Simulation summary

compound & space group & case & method & mean Cl–W distance (defect Cl to 3 W neighbours) [Å] \\
\hline
2H-WSe2 & P63/mmc & Cl on Se's site next to a vacancy of Se, 2H polytype, at the measured lattice, charge +1, C3v symmetry & RPBE & 2.437 \\